Simulation summary

Crystal & Symmetry & Theory & Result \\
\hline
ScMgB4 & P6/mmm & r²SCAN & interband ε2 (3 eV) 6.8; interband ε2 (5 eV) 6.8 \\
Ti2MoRh & P4/mmm & r²SCAN & interband ε2 (0.5 eV) 73; interband ε2 (0.75 eV) 48; interband ε2 (1 eV) 43; interband ε2 (1.25 eV) 41; interband ε2 (1.5 eV) 33; interband ε2 (2 eV) 36 \\
orthorhombic MgNi6In5 & Immm, #71 & r²SCAN & interband ε2 (0.5 eV) 22; interband ε2 (0.75 eV) 5.6; interband ε2 (1 eV) 5.5; interband ε2 (1.25 eV) 7.1; interband ε2 (1.5 eV) 8.3; interband ε2 (2 eV) 8.9 \\
hexagonal Er2RhSi3 & P63/mmc, #194 & r²SCAN & interband ε2 (0.5 eV) 29; interband ε2 (0.75 eV) 28; interband ε2 (1 eV) 26; interband ε2 (1.25 eV) 17; interband ε2 (1.5 eV) 19; interband ε2 (2 eV) 23 \\
Ca4PdAu & C2/c & r²SCAN & interband ε2 (0.5 eV) 75; interband ε2 (0.75 eV) 54; interband ε2 (1 eV) 28; interband ε2 (1.25 eV) 21; interband ε2 (1.5 eV) 15; interband ε2 (2 eV) 7.6 \\
tetragonal TiTaFeRu & P4mm, #99 & r²SCAN & interband ε2 (3 eV) 24; interband ε2 (5 eV) 16 \\
hexagonal CaNiAl9 & P63/mmc, #194 & r²SCAN & interband ε2 (3 eV) 17; interband ε2 (5 eV) 4.1 \\
LiPdF6 & R-3 & r²SCAN & interband ε2 (0.5 eV) 3.5; interband ε2 (0.75 eV) 0.04; interband ε2 (1 eV) 0.26; interband ε2 (1.25 eV) 1.4; interband ε2 (1.5 eV) 1.9; interband ε2 (2 eV) 1.5 \\
orthorhombic La7Co2Sn3 & Cmmm, #65 & r²SCAN & interband ε2 (0.5 eV) 48; interband ε2 (0.75 eV) 47; interband ε2 (1 eV) 42; interband ε2 (1.25 eV) 28; interband ε2 (1.5 eV) 25; interband ε2 (2 eV) 20 \\
monoclinic strontium monocarbide (SrC) & C2/m, #12 & r2SCAN+rVV10 & interband ε2 (0.5 eV) 18; interband ε2 (0.75 eV) 14; interband ε2 (1 eV) 5.7; interband ε2 (1.25 eV) 3.7; interband ε2 (1.5 eV) 3.2; interband ε2 (2 eV) 3.1 \\
cubic BaSr3Pd & Pm-3m, #221 & r²SCAN & interband ε2 (3 eV) 4.4; interband ε2 (5 eV) 1.4 \\
orthorhombic Nb5Ir & Cmmm, #65 & r²SCAN & interband ε2 (3 eV) 19; interband ε2 (5 eV) 16 \\
orthorhombic Zr3Rh2Pd & Cmmm, #65 & r²SCAN & interband ε2 (3 eV) 9.5; interband ε2 (5 eV) 13 \\
monoclinic Pd6AuAl2 & C2/m, #12 & r²SCAN & interband ε2 (3 eV) 10; interband ε2 (5 eV) 5.3 \\
Ba2Rh5As4 & Fmmm & r²SCAN & interband ε2 (0.5 eV) 68; interband ε2 (0.75 eV) 47; interband ε2 (1 eV) 24; interband ε2 (1.25 eV) 12; interband ε2 (1.5 eV) 11; interband ε2 (2 eV) 14 \\
monoclinic Ta2NbSe6 & C2/m, #12 & r2SCAN+rVV10 & interband ε2 (3 eV) 3.5; interband ε2 (5 eV) 10 \\